Simulation summary

In experiments on unstrained C (diamond, Fd-3m), the highest zone-centre phonon is 1332 cm⁻¹ (single crystal, T2g, Raman). Within rev-vdW-DF2, 3R graphite (C) (under biaxial strain of +1% in the (0001) plane) (remark: without LO-TO splitting) is found to have an ω_max(Γ) of 1497 cm⁻¹.
orthorhombic CaBr2 (under biaxial strain of -1.2% in the (100) plane) was studied in PBEsol (remark: without LO-TO splitting), where its ω_max(Γ) equals 219 cm⁻¹.
NaLaHf2O6 (Imm2, orthorhombic) was studied in r2SCAN (remark: doubtful), where its hole effective mass m_h* harmonically averaged over directions equals 1.917 m0.
In the lab, CaS (Fm-3m) shows a band gap of 4.4 eV. Within r²SCANh+D4+SOC, rock-salt CaS (Fm-3m) is found to have a calculated band-gap energy of 3.43 eV.